First-principles data

GaTi4GeN2 (P-6m2), tin replacing gallium, on 1 of 4 sublattice sites
functional: r²SCAN+rVV10+SOC
N(E) within ~0.4 eV of E_F: 0.480 states/eV per atom

Al3Ag4MgCa2 (P-4m2), titanium replacing calcium, doped with 25% titanium
functional: optB86b-vdW
N(E) within ~0.4 eV of E_F: 0.498 states/eV per atom
spin polarisation in the vicinity of the Fermi level: 0.35 %
total spin magnetic moment of the cell: 0.319 μ_B
largest on-site spin moment: 0.238 μ_B

Sn2Ga3Au8 (C2/m), germanium replacing gallium (8-fold site), on 1 of 6 sublattice sites
functional: DFT-r2SCAN
N(E) within ~0.4 eV of E_F: 0.298 states/eV per atom

delta-SnAu, zirconium replacing tin, on 1 of 16 sublattice sites
functional: r²SCAN+rVV10
N(E) within ~0.4 eV of E_F: 0.392 states/eV per atom

AgMo7 (C2/m), lithium replacing silver, on 1 of 4 sublattice sites
functional: r²SCAN+SOC
N(E) within ~0.4 eV of E_F: 0.664 states/eV per atom

MoPAs (C2/m), neutral antisite molybdenum on the arsenic sublattice, supercell of 36 atoms
functional: DFT-PBEsol
N(E) within ~0.4 eV of E_F: 0.406 states/eV per atom

Zn3Pt4Ta (P4/mmm), neutral antisite platinum on the zinc sublattice (site 2 of 2), supercell of 32 atoms
functional: DFT-r2SCAN
N(E) within ~0.4 eV of E_F: 0.364 states/eV per atom

ZnNiCe (P-62m), neutral antisite nickel on the cerium sublattice, supercell of 27 atoms
functional: DFT-PBEsol
N(E) within ~0.4 eV of E_F: 2.163 states/eV per atom

TaNb4VC3 (P3m1), O substituting for C (next to 3 Nb and 3 V), 1 in 12
functional: DFT-PBEsol
N(E) within ~0.4 eV of E_F: 0.480 states/eV per atom

La4MgN (P-1)
functional: DFT (LDA)
N(E) within ~0.4 eV of E_F: 1.015 states/eV per atom

In2Pt9W (P4/mmm), neutral antisite platinum on the indium sublattice, supercell of 24 atoms
functional: DFT-HSE06
N(E) within ~0.4 eV of E_F: 0.455 states/eV per atom

MgBa3O (Pm-3m), nitrogen replacing oxygen, on 1 of 8 sublattice sites
functional: DFT-r2SCAN
N(E) within ~0.4 eV of E_F: 0.859 states/eV per atom

Y3NiZn2Al3 (P-62m)
functional: DFT-PBEsol
N(E) within ~0.4 eV of E_F: 0.668 states/eV per atom

Co2IrNb (P4/mmm), iron replacing cobalt, on 1 of 16 sublattice sites
functional: DFT-r2SCAN
N(E) within ~0.4 eV of E_F: 0.679 states/eV per atom
spin polarisation in the vicinity of the Fermi level: -56.48 %
largest on-site spin moment: 2.476 μ_B

Al4NAs3 (C2), neutral arsenic vacancy (site 2 of 2), supercell of 48 atoms
functional: DFT-HSE06
N(E) within ~0.4 eV of E_F: 0.128 states/eV per atom

Sr5Ga9 (C2/m), neutral Sr vacancy (18-fold site), 42-atom cell
functional: DFT-PBEsol
N(E) within ~0.4 eV of E_F: 0.404 states/eV per atom